Calculated properties

gas-phase reaction TaCl3(NMe2)2 → TaCl3(NMe2) + NMe2 | a collision-limit estimate on r2SCAN-D4//PBE0-D3(BJ) (remark: not checked against measurements) | upper-limit estimate of log10(k∞ / s⁻¹) at T = 400 °C: -2.3
the gas-phase reaction TiF(OMe)3 → Ti(OMe)3 + F | a collision-limit estimate on CCSD(T)//PBE0-D3(BJ) (remark: not checked against measurements) | upper-limit estimate of log10(k∞ / s⁻¹) at T = 200 °C: -44.2 | upper-limit estimate of log10(k∞ / s⁻¹) at T = 300 °C: -33.3 | upper-limit estimate of log10(k∞ / s⁻¹) at T = 400 °C: -25.7